## Na2Zn(CO3)2 in R-3
DFT-r2SCAN results
nearest-neighbour bond length d(C–O): 1.29 Å
nearest-neighbour bond length d(Zn–O): 2.10 Å
nearest-neighbour bond length d(Na–O): 2.30 Å

## Al2Si2O5(OH)4 in Cc
r²SCAN+SOC results
spin-orbit-induced spin splitting in the valence band: 0.00 meV
SOC-induced conduction-band spin splitting: 0.00 meV

## AgCd2GaO4 in I-42m
DFT-r2SCAN results
Ag 4d PDOS at EF (states/eV/Ag atom): 0.038
Cd 4d PDOS at EF (states/eV/Cd atom): 0.001
Ga 4s PDOS at EF (states/eV/Ga atom): 0.00
Ga 4p PDOS at EF (states/eV/Ga atom): 0.00
O 2p PDOS at EF (states/eV/O atom): 0.011

## HfRh4Ga3 in P4/mmm
DFT-r2SCAN results
⟨V_Bader⟩(Hf): 11.9 Å3
⟨V_Bader⟩(Rh): 17.1 Å3
⟨V_Bader⟩(Ga): 11.7 Å3

## wadeite-type Rb2TiSi3O9
DFT-r2SCAN results
bulk/shear modulus ratio: 1.43
longitudinal acoustic velocity: 6.54 km s⁻¹
shear wave velocity: 3.93 km s⁻¹
mean acoustic wave velocity: 4.35 km s⁻¹
ΘD: 540 K
κL,min: 1.4 W/(m K)

## In2HfF11 in Ibam
DFT-r2SCAN results
effective electron mass in the b direction: 13 m₀

## Ti2MnPt in Fm-3m
DFT-r2SCAN results
optical reflectivity R at 450 nm: 41 %
optical reflectivity R at 550 nm: 53 %
optical reflectivity R at 633 nm: 58 %
optical reflectivity R at 650 nm: 59 %

## Hf2TiNi3PdAs4 in Pm
DFT-r2SCAN results
elastic stiffness constant C44: 75.5 GPa
elastic stiffness constant C55: 55.6 GPa
elastic stiffness constant C66: 72.1 GPa
elastic stiffness constant C15: 4.1 GPa
elastic stiffness constant C25: 2.0 GPa
elastic stiffness constant C35: 6.2 GPa

## CoCrO4 in Cmcm
r²SCAN+U results
effective electron mass in the b direction: 1.8 m₀
electron m* (∥ c): 3.0 m₀
effective mass of electrons along the crystallographic a axis: 8.7 m₀

## Ca2TiWO6 in P-1
DFT-HSE06 results
largest absolute integrated magnetization in any W atomic sphere: 0.77 μ_B

## La5Ru3Ga2 in I213
DFT-r2SCAN results
abs(CQ) for Ga: 28.8 MHz
frequency of the uppermost Ga NQR line: 14.4 MHz

## Li4Mn3V(PO4)4 in Pm
r²SCAN+U results
average volume per atom: 10.7 Å^3/atom

## Hf2ZrAuN in P4/mmm
DFT-r2SCAN results
number of 5d electrons per hafnium atom in filled states: 2.9
centre of gravity of the occupied Hf 5d states with respect to the Fermi energy: -2.76 eV
number of 4d electrons per zirconium atom in filled states: 2.9
centre of gravity of the occupied Zr 4d states with respect to the Fermi energy: -2.63 eV
number of 5d electrons per gold atom in filled states: 9.5
centre of gravity of the occupied Au 5d states with respect to the Fermi energy: -5.19 eV

## NbCo4Ni in F-43m
r²SCAN+SOC results
spin magnetisation: 1.02 T

## PbZrBr6 in C2/m
r²SCAN+rVV10 shifted to the HSE06 gap results
E_onset (direct absorption, α = 1/μm): 3.29 eV
theoretical absorption edge offset above Eg: 0.02 eV
E_onset (direct absorption, α = 10/μm): 3.36 eV
absorption coefficient at 589 nm from direct transitions: 0.00 per μm
maximum theoretical PV efficiency for a 0.5-micrometer-thick absorber (direct absorption only): 2.3 %

## Y6In2Al in P-62m
DFT-r2SCAN results
bulk modulus B0: 54 GPa

## PdAg2Zn6 in P-62m
DFT-r2SCAN results
average volume per atom: 15.0 Å^3/atom

## La4OsRhCl2 in P2/m
r²SCAN+rVV10 results
optical reflectivity R at 450 nm: 37 %
optical reflectivity R at 550 nm: 35 %
optical reflectivity R at 633 nm: 37 %
optical reflectivity R at 650 nm: 37 %

## Ba2Au3ZnSn4 in P-4m2
DFT-r2SCAN results
⟨V_Bader⟩(Ba): 27.1 Å3
⟨V_Bader⟩(Au): 28.4 Å3
⟨V_Bader⟩(Zn): 19.4 Å3
⟨V_Bader⟩(Sn): 25.6 Å3

## HfCoRhAl in F-43m
DFT-r2SCAN results
nearest-neighbour bond length d(Co–Al): 2.67 Å
nearest-neighbour bond length d(Hf–Co): 2.67 Å
nearest-neighbour bond length d(Hf–Rh): 2.67 Å

## Sr2CaCl6 in P42/mnm
r²SCAN+rVV10 results
VB1–VB2 splitting: 0.00 eV

## Y3Zn9Sn2 in Immm
DFT-r2SCAN results
interband part of Im ε(ω) at a photon energy of 0.5 eV: 62
interband part of Im ε(ω) at a photon energy of 0.75 eV: 47
interband part of Im ε(ω) at a photon energy of 1 eV: 48
interband part of Im ε(ω) at a photon energy of 1.25 eV: 35
interband part of Im ε(ω) at a photon energy of 1.5 eV: 28
interband part of Im ε(ω) at a photon energy of 2 eV: 20

## Sc2Pt3Si2 in Pbam
DFT-r2SCAN results
bulk modulus B0: 179 GPa

## IrPd2Zn3 in P4/mmm
DFT-r2SCAN results
elastic stiffness constant C11: 221 GPa
elastic stiffness constant C12: 176 GPa
elastic stiffness constant C13: 148 GPa
elastic stiffness constant C33: 246 GPa
elastic stiffness constant C44: 95.1 GPa
elastic stiffness constant C66: 106 GPa

## ZrNbTe3 in C2/m
r²SCAN+rVV10 results
nearest-neighbour bond length d(Nb–Te): 2.77 Å
nearest-neighbour bond length d(Zr–Te): 2.93 Å

## Ba2Zn2In in C2/m
DFT-r2SCAN results
number of 5p electrons per barium atom in filled states: 6.0
centre of gravity of the occupied Ba 5p states with respect to the Fermi energy: -14.14 eV
number of 3d electrons per zinc atom in filled states: 10
centre of gravity of the occupied Zn 3d states with respect to the Fermi energy: -7.15 eV
number of 5s electrons per indium atom in filled states: 1.7
centre of gravity of the occupied In 5s states with respect to the Fermi energy: -5.13 eV

## C8H2O4Cl4 in P21/c
r²SCAN+rVV10 results
VB1–VB2 splitting: 0.00 eV

## hardystonite (Ca2ZnSi2O7)
DFT-r2SCAN results
electric field gradient Vzz at Ca: -2.84 ×10²¹ V/m²
(Vxx − Vyy)/Vzz at the Ca site: 0.43
abs(CQ) for Ca: 2.80 MHz
frequency of the uppermost Ca NQR line: 0.589 MHz
electric field gradient Vzz at Zn: 1.33 ×10²¹ V/m²
(Vxx − Vyy)/Vzz at the Zn site: 0.00

## Ba2ScO3Br in P4/nmm
DFT-r2SCAN results
abs(CQ) for Br: 30.8 MHz
frequency of the uppermost Br NQR line: 15.4 MHz

## CrMn2SbN in P4/mmm
DFT-r2SCAN results
number of 5p electrons per antimony atom in filled states: 4.1
centre of gravity of the occupied Sb 5p states with respect to the Fermi energy: -3.95 eV
number of 2p electrons per nitrogen atom in filled states: 4.4
centre of gravity of the occupied N 2p states with respect to the Fermi energy: -5.39 eV

## La8Bi4SbTe3 in R-3m
r²SCAN+rVV10 results
heat of formation: -1.56 eV/atom

## Cd5V3O(PO4)6 in C2/c
r²SCAN+U results
number of 2p electrons per oxygen atom in filled states: 5.1
centre of gravity of the occupied O 2p states with respect to the top of the valence band: -4.56 eV